Formula & System & Functional & Remark & Result \\
\hline
Ga vacancy near the interface between HfO$_{2}$ and GaAs(110) & 5.0 Å into the GaAs from interface 2, lower (110) GaAs surface against HfO$_{2}$, 4 As nearest neighbours & TASK & one site in one model; the same calculation in HSE06 missed its lab check & transition level above valence band of GaAs (-2/-3) 0.65 eV \\
V_Ga near the interface of Al$_{2}$O$_{3}$ on Ga-terminated GaAs(001) & interface 1 (Al$_{2}$O$_{3}$ on the upper cation-terminated (001) face of GaAs), 3.2 Å into GaAs, bonded to 4 As & r2SCAN meta-GGA & one site in one model; includes a wider rearrangement of the stack; the defect moves or rebonds away from this site; not converged with the cell's size; the same calculation in HSE06 missed its lab check & transition level above valence band of GaAs (+3/+1) 0.00 eV; transition level above valence band of GaAs (+1/-3) 0.72 eV \\